DFT results

Crystal, Space group, Case, Theory, Result
rhombohedral Sc2Zr3Zn2 intermetallic, R3m, "(11-20) surface, 11.9-Å-thick slab", r2SCAN, work function Φ 3.80 eV
orthorhombic CaSn2Bi2 intermetallic, Cmcm, -, HSE06, calculated band gap Eg 0.00 eV